Calculated properties

| compound | space group | method | result |
|---|---|---|---|
| Hf₂Si | I4/mcm, No. 140 | DFT (PBEsol) | c-axis resistivity–mean free path product 11.02 10⁻¹⁶ Ω m² |
| YPb₃ | Pm-3m, No. 221 | DFT (PBEsol) | vL (polycrystal) 2.634 km s⁻¹; shear sound speed (polycrystalline) 1.099 km s⁻¹; Debye temperature ΘD from the average sound velocity 122.2 K |